Computed values

Crystal	System	Theory	Remark	Result
non-crystalline SiO2 with 4.1 surface OH groups per square nanometer	reaction O-H* + Ru(EtCp)(dmpd) → O-Ru(EtCp)* + Hdmpd (Ru(EtCp)(dmpd) = (2,4-dimethylpentadienyl)(ethylcyclopentadienyl)ruthenium) at a full inhibitor layer of butylphosphonic acid (bound by BuPO3H2 + OH* → PC4H10O3* + H2O; 3.4 per nm²), surface cell area 1.45 nm², p = 10 Pa	transition-state theory on r2SCAN+rVV10	not checked against measurements; from a constrained structure, not a true saddle; one patch of a glass that a learned potential made; the final products' energy is unknown; the slab has a lower form; with estimated vibrations	log10 of the net rate per site in s⁻¹ at 150 °C, for this reaction in the absence of competing ones -35.6; log10 of the net rate per site in s⁻¹ at 250 °C, for this reaction in the absence of competing ones -29.2; log10 of the net rate per site in s⁻¹ at 350 °C, for this reaction in the absence of competing ones -24.7
NH2/NH-terminated amorphous Si3N4 (4.3 NH2/nm², 4.3 NH/nm²)	reaction N-H* + Ru(dmpd)2 → N-Ru(dmpd)* + Hdmpd (Ru(dmpd)2 = bis(2,4-dimethylpentadienyl)ruthenium), surface cell area 1.16 nm², p = 10 Pa	transition-state theory on r2SCAN+rVV10	this method missed its lab check on sticking probabilities; its edge-sharing tetrahedra may be unusually reactive; one patch of a glass that a learned potential made; the slab has a lower form	log10 of the net rate per site in s⁻¹ at 150 °C, for this reaction in the absence of competing ones -9.2; log10 of the net rate per site in s⁻¹ at 250 °C, for this reaction in the absence of competing ones -6.3; log10 of the net rate per site in s⁻¹ at 350 °C, for this reaction in the absence of competing ones -4.6; log10 of the net rate per site in s⁻¹ at 450 °C, for this reaction in the absence of competing ones -4.0
non-crystalline Al2O3 with 7.2 surface OH groups per square nanometer	reaction C2H5S2* + H* → ethanedithiol at a full inhibitor layer of 1,2-ethanedithiol (bound by ethanedithiol + OH* → C2H5S2* + H2O; 2.7 per nm²), 1.11 nm² of surface per supercell	transition-state theory on optB88-vdW//r2SCAN+rVV10	r2SCAN+rVV10 missed its lab check on layers' densities and losses; one patch of a glass that a learned potential made; the loss may only thin the layer; the reference surface relaxed to a lower form; the slab has a lower form	log10 of the net rate per site in s⁻¹ at 150 °C, for this reaction in the absence of competing ones 3.8; log10 of the net rate per site in s⁻¹ at 250 °C, for this reaction in the absence of competing ones 6.5; log10 of the net rate per site in s⁻¹ at 350 °C, for this reaction in the absence of competing ones 8.2; log10 of the net rate per site in s⁻¹ at 450 °C, for this reaction in the absence of competing ones 9.5
Ru(0001) (clean surface)	reaction [C4H9S]* + Hf(NEtMe)4 → NEtMe* + [C4H9S]Hf(NEtMe)3 (Hf(NEtMe)4 = tetrakis(ethylmethylamido)hafnium) at a full inhibitor layer of butanethiol (bound by BuSH → C4H9S* + ½ H2; 5.7 per nm²), less one molecule per cell,, surface cell area 1.57 nm², p = 10 Pa	transition-state theory on optB88-vdW//r2SCAN+rVV10	not checked against measurements; from a constrained structure, not a true saddle; the final products' energy is unknown; with estimated vibrations	log10 of the net rate per site in s⁻¹ at 150 °C, for this reaction in the absence of competing ones -62.0; log10 of the net rate per site in s⁻¹ at 250 °C, for this reaction in the absence of competing ones -51.5; log10 of the net rate per site in s⁻¹ at 350 °C, for this reaction in the absence of competing ones -44.3
amorphous HfO2 with a surface F density of 6.7 nm⁻²	reaction aniline → NHPh* + H* (by N-H scission), surface cell area 1.19 nm², p = 10 Pa	transition-state theory on ωB97M-V//r2SCAN+rVV10	r2SCAN+rVV10 missed its lab check on sticking probabilities; includes a rearrangement of the surface; one patch of a glass that a learned potential made; the product can fall back, so it assumes a further step that takes 1 s; the slab has a lower form; with estimated vibrations	log10 of the net rate per site in s⁻¹ at 150 °C, for this reaction in the absence of competing ones -13.6; log10 of the net rate per site in s⁻¹ at 250 °C, for this reaction in the absence of competing ones -11.2; log10 of the net rate per site in s⁻¹ at 350 °C, for this reaction in the absence of competing ones -11.1; log10 of the net rate per site in s⁻¹ at 450 °C, for this reaction in the absence of competing ones -11.5